Computed values

## gas-phase dissociative ionization e⁻ + Mo(EtCp) → Mo + EtCp⁺ + 2 e⁻
ωB97M-V//ωB97X-D3(BJ) results
remark: not checked against measurements; a ground state's spin is unsure
thermochemical threshold at 0 K: 10.18 eV

## gas-phase dissociative ionization e⁻ + MoO2Cl2(NMe3) → MoOCl2(NMe3)⁺ + O + 2 e⁻
ωB97M-V//ωB97X-D3(BJ) results
remark: not checked against measurements
thermochemical threshold at 0 K: 12.43 eV